- Ir$_{2}$PdNiSiGe$_{3}$ [Pm]: PBEsol average distance between Si and its 8 nearest neighbours 2.567 Å, average distance between Ge and its 8 nearest neighbours 2.604 Å